Calculated properties

At the ωB97X-D3(BJ) level, gaseous GeF4(SMe2)⁻ (doublet, in loosely held pieces, anion of: (dimethyl sulfide)tetrafluorogermanium) shows a Hirshfeld charge on the Ge atom of 0.36 e, a least positive Hirshfeld charge on one F atom of -0.34 e, a most positive Hirshfeld charge on one F atom of -0.30 e, a Hirshfeld spin population on the Ge atom of 0.62, a lowest Hirshfeld spin population on one F atom of 0.04 and a highest Hirshfeld spin population on one F atom of 0.15.

At the harmonic transition-state theory on r²SCAN+rVV10//rev-vdW-DF2 level, the reaction Rh(acac)(CO)2* → Rh(acac)(CO)* + CO* on Rh(111) precovered with 5.1 H per nm² (1.57 nm² cell, acac: acetylacetonate) (remark: the same calculation in rev-vdW-DF2 missed its lab check on clean surfaces' barriers; the slab's lower magnetic state isn't used; may be too fast, as any rise to the separated fragments isn't counted) shows a log10 of the forward rate constant in s⁻¹ (200 °C) of 10.1, a log10 of the forward rate constant in s⁻¹ (300 °C) of 10.7, a log10 of the forward rate constant in s⁻¹ (400 °C) of 11.0 and a log10 of the reaction probability per collision from the gas (300 °C, if the layer doesn't block it) of 0.0.

At the ωB97M-V//ωB97X-D3(BJ) level, the gas-phase dissociation Ti(vinyl)4 → Ti(vinyl)3 + C2H3 (remark: not checked against measurements) shows a bond dissociation energy at 0 K of 2.51 eV.

At the ωB97M-V//r²SCAN+rVV10 level, the reaction Hf* + 4 F* + 2 HCl(g) → HfF2Cl2(g) + 2 HF(g) at the added Hf atom (originally bonded to 6 F) on HfF4(100) with one added HfF4 unit (1.52 nm² cell) (remark: r2SCAN+rVV10 missed its lab check on which materials etch) shows an overall reaction energy per atom removed of 2.53 eV.

According to B3LYP-D4/C-PCM, Si-N bond breaking in silicon nitride (modeled by the cluster SiF3-N(SiH3)2) by an aqueous F⁻/NH4⁺ etchant (3 further explicit waters, etchant at 1 mol/L, its parts already together, associative path) (remark: this method missed its lab check; ωB97M-V's Si-N barriers are far below those from measured etch rates) has a Gibbs energy rise at 25 °C (between the two points that set ωB97M-V's barrier) of 43.8 kJ/mol.

At the transition-state theory on PBEsol level, a single ruthenium atom on the (211) face of tungsten (remark: the same calculation in r2SCAN+rVV10 missed its lab check on barriers) shows a rate per path of hopping in the easiest direction (25 °C) of 1.6 s⁻¹, a rate per path of hopping in the easiest direction (100 °C) of 460 s⁻¹, a rate per path of hopping in the easiest direction (250 °C) of 290000 s⁻¹ and a rate per path of hopping in the easiest direction (400 °C) of 1e+07 s⁻¹.

According to PBEsol, Cu diffusion along the Σ3 (112)[1-10] symmetric tilt grain boundary in fcc Al (remark: the same calculation in r2SCAN missed its lab check) has a segregation energy from its most stable site in bulk Al (negative if bound) of -0.24 eV.

At the RPBE//rev-vdW-DF2 level, CH3CHCH2 adsorbed on the Si-terminated (10-11) surface of hexagonal MoSi2 (remark: the same calculation in rev-vdW-DF2 missed its lab check) shows an adsorption energy (negative if bound) of -0.70 eV and a formation energy (against CH4(g) and H2(g)) of 2.34 eV.

At the HSE06-D3(BJ)//r²SCAN+rVV10 with a ωB97M-V cluster correction level, the etch step (*O)3Si(CH3) + HF(g) + HF(g) → (*O)2SiF(CH3) + *OH + HF(g) (HF breaking the Si-O back bond, with a second HF as the proton's relay) on amorphous SiO2 with 4.1 Si-CH3 per nm² (at the Si that starts bonded to O at 1.62, O at 1.64, O at 1.67 and C at 1.85 Å, whose 1.62 Å bond breaks, 1.45 nm² cell) (remark: r2SCAN+rVV10 missed its lab check on barriers; may include the release of crowding strain; one patch of a glass that a learned potential made; one site of one small amorphous model) shows an activation barrier (from the adsorbed state) of 0.87 eV, a transition-state energy (relative to the separated reactants) of 0.05 eV and a reverse barrier (from the adsorbed products) of 0.50 eV.

According to HSE06, interstitial fluorine in amorphous gallium zinc oxide (Ga:Zn = 2:1) (at a site where it rests at charge -1 as a fluoride ion, with F bonded to Ga at 1.99 Å, Zn at 2.07 Å, Zn at 2.40 Å, Fermi level at the conduction band minimum, against ½F2) (remark: a learned potential made the glass; not checked against measurements; one site in one model) has a formation energy (charge -1) of -3.57 eV.

At the transition-state theory on optB88-vdW//r²SCAN+rVV10 level, the reaction [C4H10N]* + HfCl4 → Cl* + [C4H10N]HfCl3 at a full inhibitor layer of butylamine (bound by BuNH2 + OH* → C4H10N* + H2O; 4.2 per nm²), less one molecule per cell, on amorphous HfO2 surface bearing 6.7 OH groups per nm² (1.19 nm² cell, gas at 10 Pa) (remark: not checked against measurements; from a constrained structure, not a true saddle; in the adsorbed product the ligand only bridges to the surface; one patch of a glass that a learned potential made; the constraint may raise the top; the products lie above the transition state; with estimated vibrations) shows a log10 of the net rate per site in s⁻¹, ignoring competing reactions (150 °C) of -2.2, a log10 of the net rate per site in s⁻¹, ignoring competing reactions (250 °C) of 1.9 and a log10 of the net rate per site in s⁻¹, ignoring competing reactions (350 °C) of 4.0.

At the B2GP-PLYP-D3(BJ)//ωB97X-D3(BJ) level, the gas-phase dissociative ionization e⁻ + C5Me5H → C5Me5⁺ + H + 2 e⁻ (parent molecule: pentamethylcyclopentadiene) (remark: this method's mean absolute error is over its lab check's limit) shows a thermochemical threshold energy at 0 K of 9.99 eV.

At the BEEF-vdW on rescaled rev-vdW-DF2 geometries level, Si-doped Ru(10-10) (one substitutional dopant, site 3.0 Å below the surface) (remark: the same calculation in rev-vdW-DF2 missed its lab check on pure metals) shows a substitution energy (Si taken from solid Si, Ru returned to solid Ru) of -0.30 eV and a segregation energy (from the like site 4.6 Å deep, negative if this site is favored) of 0.08 eV.

At the a mean-field microkinetic model on RPBE//rev-vdW-DF2 (worse than guessing on published processes) level, thermal ALD of RhSi on Si-terminated MnP-type RhSi(011) (b < a < c) using RhH(PF3)4 followed by SiCl4 and then H2 (doses: 10 Pa for 2 s then 100 Pa for 10 s then 100 Pa for 10 s, with 5 s purges) (remark: this model missed its lab check; growth from the precursor alone may be false; no growth of RhSi; that may be false, as this functional puts deposition too far uphill) shows a net Rh growth per cycle (400 °C) of 0.00 atoms/nm² and a net Si growth per cycle (400 °C) of 0.00 atoms/nm².

At the ωB97M-V//r²SCAN+rVV10 level, SiHCl3 adsorbed on a free monolayer of MoS2, with one top S in 16 missing (coverage 0.72 per nm², intact) (remark: not checked against measurements) shows an adsorption energy (negative if bound) of -0.52 eV.

At the r2SCAN level, the Mg_Si defect in 3C-SiC (charge -2) shows an on-site force constant of Mg (in any direction) of 14.9 eV/Å².

According to r²SCAN+rVV10, the ligand transfer O* + NbF5 → O-NbF4* + F*, which hands F to a top Al atom (originally bonded to 3 O) on clean a-Al2O3 (1.11 nm² cell) (remark: not checked against measurements; a higher saddle may lie on the way; one patch of a glass that a learned potential made) has a transition-state energy (relative to the separated reactants) of -2.64 eV and a reverse barrier of 0.04 eV.

According to r²SCAN+rVV10, a Mo atom (bonded to 5 C and O, and to O of the surface) of intact adsorbed Mo(CO)6 on Ir(111), with a quarter layer of O in fcc hollows (2×2) (coverage 0.98 per nm²) (remark: partly dissociated, with a bond stretched by over 18%; at best metastable, as a reacted form is lower; a bond of the surface opens) has a shortest bond length Mo-C of 1.97 Å, a longest bond length Mo-C of 2.19 Å, a bond length Mo-O of 2.37 Å, a bond length Mo-O (to the surface) of 2.20 Å and a height above the adsorbate-free surface's top heavy atom of 2.9 Å.

According to a collision-limit estimate on PBE0-D3(BJ), the gas-phase reaction Ca(triaz)2 → Ca(triaz) + triaz (triaz: 1,3-diisopropyltriazenido) (remark: not checked against measurements) has a log10 of an upper bound on the high-pressure rate constant in s⁻¹ (200 °C) of -24.1, a log10 of an upper bound on the high-pressure rate constant in s⁻¹ (300 °C) of -16.2 and a log10 of an upper bound on the high-pressure rate constant in s⁻¹ (400 °C) of -10.7.

According to HSE06 on r²SCAN geometries, an O atom (bonded to 2 Ga and 1 Zn; 3.70 Å from the defect) at an O vacancy holding one H (charge +1; as H on metal; the missing O was bonded to 1 Ga and 3 Zn; nearest metals Ga at 1.9 Å, Zn at 2.1 Å, Zn at 2.7 Å, Zn at 3.3 Å and Zn at 3.4 Å) in low-density amorphous InGaZnO4 (5.53 g/cm³) (remark: such values missed their lab check; a learned potential made the glass) has a quadrupole coupling C_Q of ¹⁷O of 5.86 MHz.

According to PBEsol ΔSCF on r²SCAN+rVV10 geometries, a surface Ti atom (bonded to 3 N; level with the surface's top heavy atom; one of 12 alike) of bare TiN(111), ending in Ti (remark: its lab check passed, but had no case like this) has a core-level Ti 2p3/2 binding-energy shift (relative to the substrate's own line) of -0.82 eV.

At the r2SCAN level, Ti at the Σ19 (116)[1-10] STGB in bcc Mo (substituting for Mo 3.3 Å from the boundary plane, one solute atom per 0.61 nm²) (remark: this method missed its lab check) shows a segregation energy from a substitutional site in bulk Mo (negative if bound) of 0.08 eV.

At the r2SCAN level, a Ga atom (bonded to 4 O; 3.44 Å from the defect) at interstitial H (charge +1; as a hydroxyl; nearest metals In at 2.4 Å, Ga at 2.6 Å, In at 2.7 Å, In at 2.9 Å and Ga at 3.2 Å) in In-Ga-O in the amorphous phase (In:Ga at. ratio 3:1) (remark: such values missed their lab check; a learned potential made the glass) shows a quadrupole coupling C_Q of ⁷¹Ga of 17.6 MHz and a field-gradient asymmetry η of 0.76.

At the r2SCAN level, an O atom (bonded to 2 In and 1 Ga; 3.04 Å from the defect) at an O vacancy holding two H (charge +2; as one H on metal and a hydroxyl; the missing O was bonded to 4 In; nearest metals In at 2.0 Å, In at 2.2 Å, In at 2.3 Å, In at 2.5 Å and Ga at 3.5 Å) in amorphous multicomponent oxide with In, Ga and Zn cations in a mole ratio of 3:1:2 (remark: such values missed their lab check; a learned potential made the glass; includes a lasting rearrangement of the glass) shows a quadrupole coupling C_Q of ¹⁷O of 4.45 MHz and a field-gradient asymmetry η of 0.81.